Calculated properties

When a neutral aluminum vacancy in AlBN2 (R3m, No. 160) (28-atom supercell, elemental reference states) is calculated with MACE-MPA-0 (machine-learned potential), the defect formation energy is 5.29 eV. We ran PBEsol+D3 on a neutral oxygen vacancy (site 4 of 4) in Na2GaAlO4 (Pc, No. 7) (32-atom supercell, elemental reference states) (remark: doubtful: it includes the strain energy of another functional's geometry) and found that its defect formation energy is 4.41 eV. When a neutral silicon vacancy (site 1 of 2) in SnGe3Si2N8 (Pm, No. 6) (28-atom supercell, elemental reference states) is calculated with PET-OMat-S (machine-learned potential), the defect formation energy is 10.89 eV. When a neutral Cd vacancy (site 2 of 3) in Cd3ZnS4 (P3m1) (under -2.4% of biaxial strain in the (0001) plane (on the ordered crystal's own axes), 32-atom cell, from the pure elements) is calculated with LDA (remark: doubtful), the defect formation energy is 3.23 eV. When a neutral interstitial copper atom in SnGe5N8 (Pm, No. 6) (28-atom supercell, elemental reference states) is calculated with PBEsol, the defect formation energy is 2.08 eV. We ran PBEsol on a neutral gold vacancy in Y3Au2 (P4/mbm, No. 127) (supercell size: 30 atoms, chemical potential limit: Au-rich) and found that its defect formation energy is 2.48 eV. We ran PBEsol on a neutral interstitial nitrogen atom in half-Heusler YNiBi (24-atom supercell, elemental reference states) and found that its defect formation energy is 1.37 eV. We ran PET-OMAD-S (machine-learned potential) on a neutral W vacancy in NbWS4 (P-6m2) (24-atom cell, from the pure elements) (remark: doubtful: it includes the strain energy of another functional's geometry) and found that its defect formation energy is 6.20 eV. We ran PBE+D3(BJ) on neutral antisite bismuth on the selenium sublattice (site 2 of 3) in bismuth triselenide (Bi2Se3) (Pnma, No. 62) (supercell size: 40 atoms, chemical potential limit: Bi-rich) and found that its defect formation energy is 0.96 eV. When a neutral selenium vacancy in Zn4S3Se (Amm2, No. 38) (48-atom supercell, elemental reference states) is calculated with PET-OMat-S (machine-learned potential), the defect formation energy is 3.17 eV. We ran PBEsol on a neutral Zr interstitial in HfZr3O8 (Pmm2) (24-atom cell, from the pure elements) and found that its defect formation energy is 2.36 eV. We ran MACE-MPA-0 (machine-learned potential) on neutral antisite lead on the barium sublattice in Ba2PbTiO6 (P4mm, No. 99) (40-atom supercell, elemental reference states) and found that its defect formation energy is 3.74 eV. We ran PBE+D4 on a neutral tellurium vacancy (site 4 of 4) in Bi3Te2Se (P3m1, No. 156) (36-atom supercell, elemental reference states) (remark: doubtful: it includes the strain energy of another functional's geometry) and found that its defect formation energy is 1.98 eV. When a neutral vacancy in cubic diamond (carbon) (54-atom supercell, elemental reference states) is calculated with GFN1-xTB (tight binding), the defect formation energy is 7.33 eV. In the lab, C (graphite, P63/mmc) shows a vacancy formation energy of 7 eV. We ran PBE+D3 on a neutral Se-on-S antisite in Cd2SSe (R-3m) (28-atom cell, from the pure elements) (remark: doubtful: it includes the strain energy of another functional's geometry) and found that its defect formation energy is 0.28 eV. When a neutral interstitial hydrogen atom in MgPb3I8 (P2/m, No. 10) (24-atom supercell, elemental reference states) is calculated with PBE+D3(BJ), the defect formation energy is 2.01 eV. We ran rev-vdW-DF2 on a neutral sulfur vacancy in Ge2STe (R3m, No. 160) (28-atom supercell, elemental reference states) and found that its defect formation energy is 2.45 eV. We ran PBEsol on a neutral silicon vacancy in Ti2CSi (Pmm2, No. 25) (+0.8% biaxial strain in the (001) plane of the ordered structure, 32-atom supercell, referenced to the pure elements) and found that its defect formation energy is 2.10 eV. We ran SevenNet-l3i5 (machine-learned potential) on a neutral interstitial fluorine atom in alpha-caesium chloride (supercell size: 32 atoms, chemical potential limit: Cl-rich) and found that its defect formation energy is -1.14 eV. We ran PET-MAD-S 1.6+D3(BJ) (machine-learned potential) on a neutral iodine vacancy in bismuth selenide iodide (BiSeI) (Pnma, No. 62) (24-atom supercell, elemental reference states) and found that its defect formation energy is 1.90 eV. When a neutral Co vacancy in Ti3Co3Ge2Si (P3) (27-atom cell, from the pure elements) is calculated with PBEsol, the defect formation energy is 1.90 eV. We ran r²SCAN on a neutral oxygen vacancy (site 3 of 5) in SrTiGeO5 (P21/c, No. 14) (32-atom supercell, elemental reference states) (remark: doubtful: it includes the strain energy of another functional's geometry) and found that its defect formation energy is 3.81 eV. We ran SevenNet-0 (machine-learned potential) on neutral antisite aluminum on the antimony sublattice (site 2 of 2) in GaAlAsSb (Pm, No. 6) (32-atom supercell, elemental reference states) and found that its defect formation energy is 1.14 eV. When a neutral Pt vacancy in PtCu5 (Cmmm) (36-atom cell, Pt-rich) is calculated with PBEsol, the defect formation energy is 1.83 eV.